interstitial oxygen impurity just beneath the (111) face of iridium, the most weakly bound atom of an adsorbed layer of 5.2 O atoms/nm² (3 per cell), with the others left on the surface, most stable site 2.15 to 4.3 Å deep by rev-vdW-DF2 → O vibrational frequency (lowest of three modes, frozen lattice) 623 cm⁻¹, O vibrational frequency (second highest of three modes, frozen lattice) 626 cm⁻¹, vibrational wavenumber of O in the frozen host (highest of its three modes) 659 cm⁻¹
transition-state structure for O diffusing into NiSi(111) (Ni/Si termination), axes b < a < c, 1.3 O atoms/nm², between its most stable site on the surface and that up to 2.15 Å deep by rev-vdW-DF2 (remark: rough, as the saddle is mainly a motion of other atoms; the saddle leads to a state with a displaced host atom) → frozen-host vibration frequency of the oxygen atom for the softer of its two modes transverse to the path 411 cm⁻¹, vibrational wavenumber of O in the frozen host (upper of two modes normal to the path) 593 cm⁻¹
transition state of oxygen in-diffusion at the aluminum-terminated RuAl(100) surface, 1.4 O atoms/nm², between its most stable site on the surface and that up to 2.15 Å deep by rev-vdW-DF2 → frozen-host vibration frequency of the oxygen atom for the softer of its two modes transverse to the path 309 cm⁻¹, vibrational wavenumber of O in the frozen host (upper of two modes normal to the path) 607 cm⁻¹
atomic O on the ferromagnetic Co(0001) surface, 2.1 O atoms/nm², most stable site by rev-vdW-DF2 → O vibrational frequency (lowest of three modes, frozen lattice) 370 cm⁻¹, O vibrational frequency (second highest of three modes, frozen lattice) 371 cm⁻¹, vibrational wavenumber of O in the frozen host (highest of its three modes) 484 cm⁻¹
single O atom inserted into amorphous Ta50Si20N30, in one cell, at the most stable site, with nearby atoms Ta 2.04, Ta 2.13, Ta 2.22, Ta 2.43 Å away by r2SCAN (remark: a learned potential made the glass) → O vibrational frequency (frozen host, lowest of three modes) 261 cm⁻¹, second-highest of the three vibrational frequencies of O in the frozen host 427 cm⁻¹, vibrational frequency ν_max of O (highest of 3 modes, fixed host) 479 cm⁻¹
transition state for O penetration into the Cu(111) surface, 2.0 O atoms/nm², between its most stable site on the surface and that up to 2.15 Å deep by rev-vdW-DF2 → frozen-host vibration frequency of the oxygen atom for the softer of its two modes transverse to the path 569 cm⁻¹, vibrational wavenumber of O in the frozen host (upper of two modes normal to the path) 571 cm⁻¹
single O atom inserted into amorphous Ta4N, in one cell, at the highest saddle of the easiest endless path, with nearby atoms Ta 2.02, Ta 2.06, Ta 2.17, N 2.32, Ta 2.40 Å away by r2SCAN (remark: a learned potential made the glass; no mode is imaginary here, as the unstable one also moves the host) → O vibrational frequency (frozen host, lowest of three modes) 136 cm⁻¹, second-highest of the three vibrational frequencies of O in the frozen host 410 cm⁻¹, vibrational frequency ν_max of O (highest of 3 modes, fixed host) 612 cm⁻¹
transition state for O penetration into the Rh(110) surface, 1.6 O atoms/nm², between its most stable site up to 2.15 Å deep and that 2.15 to 4.3 Å deep by rev-vdW-DF2 → frozen-host vibration frequency of the oxygen atom for the softer of its two modes transverse to the path 432 cm⁻¹, vibrational wavenumber of O in the frozen host (upper of two modes normal to the path) 608 cm⁻¹
interstitial O atom beneath the tetragonal MoSi2(112) surface with Si termination, the most weakly bound atom of an adsorbed layer of 4.8 O atoms/nm² (4 per cell), with the others left on the surface, most stable site 2.15 to 4.3 Å deep by rev-vdW-DF2 (remark: a host atom moved far off its site) → O vibrational frequency (lowest of three modes, frozen lattice) 331 cm⁻¹, O vibrational frequency (second highest of three modes, frozen lattice) 424 cm⁻¹, vibrational wavenumber of O in the frozen host (highest of its three modes) 621 cm⁻¹
atomic O on the Si-terminated tetragonal WSi2(112) surface, 1.2 O atoms/nm², most stable site by rev-vdW-DF2 → O vibrational frequency (lowest of three modes, frozen lattice) 192 cm⁻¹, O vibrational frequency (second highest of three modes, frozen lattice) 518 cm⁻¹, vibrational wavenumber of O in the frozen host (highest of its three modes) 579 cm⁻¹
atomic oxygen occupying a subsurface interstice of aluminum/rhodium-terminated RhAl(110), the most weakly bound atom of an adsorbed layer of 5.3 O atoms/nm² (4 per cell), with the others left on the surface, most stable site 2.15 to 4.3 Å deep by rev-vdW-DF2 → O vibrational frequency (lowest of three modes, frozen lattice) 353 cm⁻¹, O vibrational frequency (second highest of three modes, frozen lattice) 535 cm⁻¹, vibrational wavenumber of O in the frozen host (highest of its three modes) 563 cm⁻¹
interstitial O in the subsurface of Si-terminated C54-TiSi2(111), axes a < b < c, the most weakly bound atom of an adsorbed layer of 10.3 O atoms/nm² (7 per cell), with the others left on the surface, most stable site 2.15 to 4.3 Å deep by rev-vdW-DF2 (remark: the clean surface is partly reconstructed) → O vibrational frequency (lowest of three modes, frozen lattice) 269 cm⁻¹, O vibrational frequency (second highest of three modes, frozen lattice) 403 cm⁻¹, vibrational wavenumber of O in the frozen host (highest of its three modes) 599 cm⁻¹
subsurface interstitial O under the ferromagnetic Ni(111) surface, 2.1 O atoms/nm², most stable site 2.15 to 4.3 Å deep by rev-vdW-DF2 → O vibrational frequency (lowest of three modes, frozen lattice) 442 cm⁻¹, O vibrational frequency (second highest of three modes, frozen lattice) 443 cm⁻¹, vibrational wavenumber of O in the frozen host (highest of its three modes) 466 cm⁻¹
interstitial oxygen impurity just beneath the (111) face of platinum, 2.1 O atoms/nm², most stable site 2.15 to 4.3 Å deep by rev-vdW-DF2 → O vibrational frequency (lowest of three modes, frozen lattice) 492 cm⁻¹, O vibrational frequency (second highest of three modes, frozen lattice) 515 cm⁻¹, vibrational wavenumber of O in the frozen host (highest of its three modes) 517 cm⁻¹
single O atom inserted into amorphous Ir45Ta55, in one cell, at the most stable site, with nearby atoms Ta 2.10, Ta 2.12, Ta 2.12, Ta 2.29, Ta 2.34 Å away by r2SCAN (remark: a learned potential made the glass) → O vibrational frequency (frozen host, lowest of three modes) 277 cm⁻¹, second-highest of the three vibrational frequencies of O in the frozen host 484 cm⁻¹, vibrational frequency ν_max of O (highest of 3 modes, fixed host) 526 cm⁻¹
atomic oxygen occupying a subsurface interstice of aluminum/scandium-terminated Al3Sc(111), the most weakly bound atom of an adsorbed layer of 4.6 O atoms/nm² (4 per cell), with the others left on the surface, most stable site 2.15 to 4.3 Å deep by rev-vdW-DF2 → O vibrational frequency (lowest of three modes, frozen lattice) 374 cm⁻¹, O vibrational frequency (second highest of three modes, frozen lattice) 463 cm⁻¹, vibrational wavenumber of O in the frozen host (highest of its three modes) 474 cm⁻¹